monoclinic K2Mg3Te4 in #6 / DD-r²SCANH with spin-orbit coupling / excess of the least direct gap over the band gap by DD-r2SCANH: 0.00 eV
cubic TaIrSn in #216 / DD-r²SCANH with spin-orbit coupling / excess of the least direct gap over the band gap by DD-r2SCANH: 0.81 eV
monoclinic LiGaTiGeO6 in #8 / DD-r²SCANH with spin-orbit coupling / excess of the least direct gap over the band gap by DD-r2SCANH: 0.00 eV
tetragonal V2O5 in #75 / DD-r²SCANH / excess of the least direct gap over the band gap by DD-r2SCANH: 0.01 eV
monoclinic GaPSe2S2 in #5 / DD-r²SCANH with spin-orbit coupling / excess of the least direct gap over the band gap by DD-r2SCANH: 0.31 eV
GaAl4P5 in R3m / DD-r²SCANH with spin-orbit coupling / excess of the least direct gap over the band gap by DD-r2SCANH: 0.31 eV
Ba(IO3)2 in C2/c / DD-r²SCANH with spin-orbit coupling / excess of the least direct gap over the band gap by DD-r2SCANH: 0.13 eV
rhombohedral Cs2NaAs3O9 in #146 / DD-r²SCANH with spin-orbit coupling / excess of the least direct gap over the band gap by DD-r2SCANH: 0.19 eV
trigonal ZrMo2O8 in #164 / DD-r²SCANH with spin-orbit coupling / excess of the least direct gap over the band gap by DD-r2SCANH: 0.07 eV
tetragonal CuAlSi2As4 in #121 / DD-r²SCANH with spin-orbit coupling / excess of the least direct gap over the band gap by DD-r2SCANH: 0.21 eV
tetragonal BeCP2 in #122 / DD-r²SCANH / excess of the least direct gap over the band gap by DD-r2SCANH: 0.24 eV
Y2Ni2O7 in Fd-3m / DD-r²SCANH with spin-orbit coupling / excess of the least direct gap over the band gap by DD-r2SCANH: 0.06 eV